DFT results

| Compound | Case | Functional | Remark | Residual outward E$_{trans}$ of escaped SiHO (est., E$_{recoil}$ = 11.79 eV) [eV] | Residual outward E$_{trans}$ of escaped SiHO (est., E$_{recoil}$ = 13.85 eV) [eV] |
|---|---|---|---|---|---|
| 2×1 reconstructed Si$_{0.5}$Ge$_{0.5}$(100) surface, each dimer atom bearing one H, with O added at a density of 3.3 per square nanometre | recoil ejection of SiHO from the surface, kick away from the surface along its normal, on SiHO as a whole incl. bridging ligands, 1 Si-Ge, 1 Si-O and 1 O-Si anchoring bonds, Si 1.36 Å below the topmost atom, 1.22 nm² cell, 0 K | r2SCAN molecular dynamics | not checked against measurements | 0.48 | 2.89 |